Calculated properties

compound; space group; case; functional; result
SrNiPt2Al2; Cmmm; -; r²SCAN; volume 17.3 Å³/atom
Be2In2Te5; C2; -; r²SCAN; volume 30.4 Å³/atom
HgSi2O4; Imma; -; HSE06; calculated band gap 3.45 eV
Cu3NiS8; R-3; -; r²SCAN; "share of sunlight that a flat surface absorbs 62 %; plasmonic quality −ε1/ε2 at 633 nm 0.00; reflectance at 633 nm 17 %; transmittance of daylight through a film 10 nm thick 74 %; contrast of the reflectance between polarisations at 633 nm 5 points; ratio of the second-greatest to the greatest of the three principal plasma energies 1"
bismuth orthophosphate; I4_1/a; -; r2SCAN+rVV10; net moment 0.00 μB/atom
Ti2O2F; I4/mmm; -; r²SCAN; "density 4.70 g/cm³; energy above competing phases 72 meV/atom; states at Fermi level 0.48 per eV per atom"
Hf2BCl2; P-3m1; -; r2SCAN+rVV10, from the Fermi surface; mean plasma frequency 3.98 eV
K3Bi2(PO4)3; C2/c; -; r²SCAN; net moment 0.00 μB/atom
SrGa2AsH2; P1; -; G0W0 with spin-orbit coupling; calculated band gap 1.39 eV
CaPdCd; P-62m; wavelength: 633, thickness: 10; r2SCAN, for the best-conducting or the mean polarisation; energy of the lowest plasmon for the best-conducting or the mean polarisation 7.24 eV
Cs3Sc3Hf2S10; Cm; -; r2SCAN+rVV10; net moment 0.00 μB/atom
ordered Rb0.5Na0.5NbO3; P4mm; -; GGA-PBEsol; net moment 0.00 μB/atom
BiIBrCl; Pnma; -; HSE06; calculated least direct gap 3.24 eV
Y2RuGe2; C2/m; wavelength: 633, thickness: 10; r²SCAN; "yellowness b* 0.00; chroma C* 3; share of sunlight that a flat surface absorbs 52 %; transmittance of daylight through a film 10 nm thick 30 %; width of the hyperbolic range of photon energy 0.00 eV; contrast of the reflectance between polarisations at 633 nm 6 points"
LiMg3In2; P-62m; -; r²SCAN; "density 3.88 g/cm³; energy above competing phases 60 meV/atom; cohesive energy 2.06 eV/atom; states at Fermi level 0.32 per eV per atom"
Pd2GaSb; Pmn2_1; wavelength: 633, thickness: 10; r²SCAN; "mean absorption of a small sphere in water from 700 to 1350 nm 5.0 μm² per μm³; mean ε2 of the transitions between bands from 800 to 2500 nm 31.2"